DFT results

Crystal	Case	Method	Remark	Energy barrier for polarization switching [meV per 10-atom cell]
CuInP<sub>2</sub>Se<sub>6</sub> (monolayer, CuInP<sub>2</sub>S<sub>6</sub>-type)	at -1% biaxial strain, uniform polarization reversal at fixed lattice	LDA	not checked against measurements	32.15